First-principles data

[HSE06] Cd4SSe3Te2Zn2 (space group Cm, #8) (remark: doubtful: it includes the strain energy of another functional's geometry): ΔE_mix vs. P3m1 Cd2ZnS2Te and P3m1 Cd2ZnSe2Te = 8.084 meV atom⁻¹